Within r2SCAN with HSE06 band edges, diamond(001) with an Os overlayer (remark: this method failed its lab check) is found to have an n-type barrier height of 4.40 eV and a p-type barrier height of 0.89 eV.
Within r2SCAN with HSE06 band edges, c-BN(001) with an AuGa$_{2}$ overlayer (remark: this method failed its lab check) is found to have an n-type barrier height of 3.90 eV and a p-type barrier height of 1.88 eV.
Within r2SCAN with HSE06 band edges, AlGaN$_{2}$(0001) with a VPd$_{2}$ overlayer (remark: this method failed its lab check) is found to have an n-type barrier height of 1.80 eV and a p-type barrier height of 2.38 eV.
Within r2SCAN+rVV10 with HSE06 band edges, cubic Pt(110) on a cubic Sc$_{2}$O$_{3}$(110) substrate (remark: this method failed a lab check: a barrier's change between two metals on one substrate) is found to have an n-type barrier height of 2.60 eV and a p-type barrier height of 3.09 eV.
Within r2SCAN with HSE06 band edges, SiGe(110) with a ReSi overlayer is found to have an n-type barrier height of 0.77 eV and a p-type barrier height of 0.27 eV.
AlN(0001) with an AuCu$_{3}$ overlayer was studied in r2SCAN with HSE06 band edges (remark: this method failed its lab check), where its n-type barrier height equals 2.53 eV and its p-type barrier height equals 3.08 eV.
Pnma Ni2Ge(001) on P-4m2 InGaSb2(112) [zincblende (110)] was studied in r2SCAN+rVV10 with HSE06 band edges (remark: this method failed a lab check: a barrier's change between two metals on one substrate), where its n-type barrier height equals -0.15 eV and its p-type barrier height equals 0.27 eV.
Within r2SCAN+rVV10 with HSE06 band edges, Fm-3m HfN(100) on I222 Ag2BaSnSe4(001) (remark: this method failed a lab check: a barrier's change between two metals on one substrate) is found to have an n-type barrier height of -0.01 eV and a p-type barrier height of 0.89 eV.
I4/mmm Gd2BiO2(103) on Pnma SrGd2O4(001) was studied in r2SCAN+rVV10 with HSE06 band edges (remark: this method failed a lab check: a barrier's change between two metals on one substrate; 4f levels left out), where its n-type barrier height equals 1.67 eV and its p-type barrier height equals 3.41 eV.
Within r2SCAN with HSE06 band edges, Si(111) with a V$_{3}$Sn overlayer (remark: this method failed its lab check) is found to have an n-type barrier height of 0.24 eV and a p-type barrier height of 0.88 eV.
the rutile-structured SnO$_{2}$(100)–Ir(111) interface was studied in r2SCAN+rVV10 with HSE06 band edges, where its n-type barrier height equals 0.45 eV.
the rutile-structured MgF$_{2}$(110)–Ru(0001) interface was studied in r2SCAN+rVV10 with HSE06 band edges, where its n-type barrier height equals 3.16 eV.
the Pd(111)/ML GeS contact was studied in r2SCAN+rVV10 with HSE06 band edges (remark: this method failed a lab check: a barrier's change between two contacts, against spectra), where its n-type barrier height equals 1.035 eV and its p-type barrier height equals 1.365 eV.
amorphous Sr0.6Sm0.4O1.2 on GaN was studied in r2SCAN with hybrid band edges (remark: a learned potential made the glass; this method failed a lab check: barrier for electrons; 4f levels left out), where its conduction band discontinuity (Sr$_{0.6}$Sm$_{0.4}$O$_{1.2}$ minus GaN) equals 1.144 eV.
Within r2SCAN with HSE06 band edges, Si(001) with an IrTe$_{2}$ overlayer (remark: this method failed its lab check) is found to have an n-type barrier height of 0.59 eV and a p-type barrier height of 0.53 eV.
Cmcm SrSn(010) on P63/mmc InSe(0001) was studied in r2SCAN+rVV10 with HSE06 band edges (remark: this method failed a lab check: a barrier's change between two metals on one substrate), where its n-type barrier height equals -0.27 eV and its p-type barrier height equals 1.40 eV.
Within r2SCAN+rVV10 with HSE06 band edges, tetragonal TaP(001) on a monoclinic HfZrO$_{4}$(001) [ferroelectric hafnia (100)] substrate (remark: this method failed a lab check: a barrier's change between two metals on one substrate) is found to have an n-type barrier height of 1.79 eV and a p-type barrier height of 3.93 eV.
GaN(10$\bar{1}$0) with a Mo$_{5}$Si$_{3}$ overlayer was studied in r2SCAN with HSE06 band edges (remark: this method failed its lab check), where its n-type barrier height equals 0.98 eV and its p-type barrier height equals 2.17 eV.
Within r2SCAN+rVV10 with HSE06 band edges, cubic HfC(100) on a cubic ZnTe(110) substrate (remark: this method failed a lab check: a barrier's change between two metals on one substrate) is found to have an n-type barrier height of 1.29 eV and a p-type barrier height of 0.75 eV.
Within r2SCAN with HSE06 band edges, α-Ga$_{2}$O$_{3}$(0001) with a ZrOs overlayer (remark: this method failed its lab check) is found to have an n-type barrier height of 0.03 eV and a p-type barrier height of 4.60 eV.
Within r2SCAN with HSE06 band edges, diamond(110) with a PdCu$_{3}$ overlayer (remark: this method failed its lab check) is found to have an n-type barrier height of 4.05 eV and a p-type barrier height of 1.25 eV.
NiZn on 4H-SiC(000-1) was studied in r2SCAN with HSE06 band edges (remark: this method failed its lab check), where its n-type barrier height equals 1.08 eV and its p-type barrier height equals 2.05 eV.
tetragonal TaMoN(001) on a tetragonal Ba$_{3}$In$_{2}$O$_{6}$(001) substrate was studied in r2SCAN+rVV10 with HSE06 band edges (remark: this method failed a lab check: a barrier's change between two metals on one substrate), where its n-type barrier height equals -0.59 eV and its p-type barrier height equals 2.71 eV.
GaAs(001) with a NbGe$_{2}$ overlayer was studied in r2SCAN with HSE06 band edges (remark: this method failed a lab check: a barrier's change between two contacts on one III–V crystal; this method failed a lab check: a barrier's change between two nitrides or other such compounds on Si or Ge), where its n-type barrier height equals 0.71 eV and its p-type barrier height equals 0.52 eV.
Si(111) with a TiTe overlayer was studied in r2SCAN with HSE06 band edges (remark: this method failed its lab check), where its n-type barrier height equals 0.28 eV and its p-type barrier height equals 0.84 eV.
PtGa2 on 6H-SiC(000-1) was studied in r2SCAN with HSE06 band edges (remark: this method failed its lab check), where its n-type barrier height equals 1.06 eV and its p-type barrier height equals 1.85 eV.
3C-SiC(110) with a WGe$_{2}$ overlayer was studied in r2SCAN with HSE06 band edges (remark: this method failed its lab check), where its n-type barrier height equals 0.50 eV and its p-type barrier height equals 1.72 eV.
Within r2SCAN meta-GGA, the PtSi(110)/Si(111) contact (remark: an idealized interface; this method failed its lab check) is found to have a Schottky barrier height for electrons, φ$_{Bn}$ of 0.39 eV and a φ$_{B}$,p of 0.38 eV.
the thortveitite-structured Sc$_{2}$Si$_{2}$O$_{7}$(110)–Pd(111) interface was studied in r2SCAN+rVV10 with HSE06 band edges, where its n-type barrier height equals 2.56 eV.
Within r2SCAN with HSE06 band edges, BAs(110) with a CoAl overlayer (remark: this method failed a lab check: a barrier's change between two contacts on one III–V crystal; this method failed a lab check: a barrier's change between two nitrides or other such compounds on Si or Ge) is found to have an n-type barrier height of 1.46 eV and a p-type barrier height of 0.30 eV.
the thortveitite-structured Sc$_{2}$Si$_{2}$O$_{7}$(110)–Ir(001) interface was studied in r2SCAN+rVV10 with HSE06 band edges, where its n-type barrier height equals 2.46 eV.
Co(0001) on La-ended La2SiO5(010) (X1 oxyorthosilicate structure) was studied in r2SCAN+rVV10 with HSE06 band edges, where its n-type barrier height equals 2.32 eV.